Ba₂CF₂N₂ (space group P3̄m1, trigonal) by DFT-PBEsol → electron effective mass 0.60 m_0
BiPS2I2 (space group Pm) by rVV10 → electron effective mass 0.27 m_0
MgLa2HfO6 (space group R-3) by LDA+U → electron effective mass 2.27 m_0
Hf₃SSe₅ (space group P3m1, trigonal) by r2SCAN+rVV10 → electron effective mass 0.50 m_0
BaGa₂H₆ (space group R3m, rhombohedral) by GAM (remark: doubtful) → electron effective mass 1.32 m_0
PtS₄Se₂SnZr (space group Cm, monoclinic) by rVV10 (remark: doubtful: the gap is so narrow that the bands may be inverted) → electron effective mass 0.64 m_0
CdS₂SeTeZn₃ (space group Cm, monoclinic) by DFT (r2SCAN) → electron effective mass 0.16 m_0
Al₂B₂N₅Sc (space group Imm2, orthorhombic) by SCAN → electron effective mass 0.45 m_0
Ba₂O₆PdTi (space group Fm3̄m, cubic) by BEEF-vdW (remark: doubtful) → electron effective mass 0.35 m_0
CsNa4CuO2Se (space group P4/mmm) by DFT (r2SCAN) → electron effective mass 0.69 m_0
BaF₆Ge₂ (space group Immm, orthorhombic) by OFR2 → electron effective mass 1.34 m_0
Br₄HgPbTl₂ (space group C2/m, monoclinic) by DFT (LDA) → electron effective mass 0.32 m_0
AsO₈VY₂ (space group I4̄m2, tetragonal) by DFT (r2SCAN) → electron effective mass 2.16 m_0
Mg2Ag2Ga2SeS5 (space group P1) by optPBE-vdW → electron effective mass 0.18 m_0
LiK2BiF6 (space group R-3) by hybrid DFT (HSE06) → electron effective mass 1.61 m_0
Tl2Sn2S3 (space group C2/m) by mBEEF (remark: doubtful) → electron effective mass 0.25 m_0